ordered SrHf<sub>0.5</sub>Ti<sub>0.5</sub>O<sub>3</sub> in P4/mmm, +1.5% [110] uniaxial strain by PBE => V/N 13.3 Å^3/atom
LiO<sub>8</sub> in C2/m, +2% biaxial strain parallel to (001), zero out-of-plane strain by rev-vdW-DF2 => DOS within ~0.2 eV of E<sub>F</sub> 0.404 states/eV per atom, E<sub>strained</sub> − E<sub>unstrained</sub> 2.742 meV/atom, avg. in-plane stress (+ = tension) 1.913 GPa
Co<sub>3</sub>VSi<sub>8</sub> in Cmmm by PBEsol => V/N 13.2 Å^3/atom
LuLaCs<sub>2</sub>S<sub>4</sub> in C2/m by LDA => calculated direct band gap 2.114 eV
ordered Cs<sub>0.5</sub>Rb<sub>0.5</sub>CdF<sub>3</sub> in Fm-3m, +1% [111] uniaxial strain by PET-OMat-S (machine-learned potential) => E<sub>strained</sub> − E<sub>unstrained</sub> 0.286 meV/atom, σ (uniaxial, tension positive) 0.497 GPa
γ-TiH in P4<sub>2</sub>/mmc, ε<sub>biax</sub> = -1.5% in the (001) plane by PBE => DOS within ~0.2 eV of E<sub>F</sub> 0.590 states/eV per atom, average Fermi velocity 2.461 10⁵ m/s, E<sub>strained</sub> − E<sub>unstrained</sub> 2.966 meV/atom, avg. in-plane stress (+ = tension) -3.050 GPa
TiGeSi<sub>2</sub>N<sub>4</sub>O<sub>2</sub> in P1, +1.2% [010] uniaxial strain by MACE-MPA-0 (machine-learned potential) => V/N 13.6 Å^3/atom
KAlF4 in I-4m2, +3% shear strain between [100] and [001] by PBE => mean nearest-neighbor separation 1.885 Å, shortest F nearest-neighbour distance 1.703 Å, longest F bond length in the first coordination shell 1.705 Å